When PbGaGeH (P3m1) is calculated with MACE-MPA-0 (machine-learned potential) (remark: doubtful: it relaxed to a cell whose proportions differ from the given one's by over 8%), the atomic volume is 20.2 A^3/atom.